DFT results

GGA-PBEsol run on Ti (space group P6/mmm), (11-20) surface, 4.5 Å film finished: work function = 4.01 eV [observed: Ti (P63/mmc): work function 4.33 eV (clean surface in vacuum)]
PET-OMat-S (machine-learned potential) run on BaSrZnAs2 (space group P3m1) finished: lowest optical phonon at the zone centre (negative if imaginary) = 57.78 cm⁻¹
LDA run on hexagonal CuO (space group P6₃mc) finished: lattice constant a = 3.039 Å, lattice constant c = 5.304 Å
PBE+D3 run on Li2PNO2 (space group Cmc21), neutral N interstitial, 48-atom cell finished: net spin moment of the cell = 1 μB, largest spin moment on one atom = 0.352 μB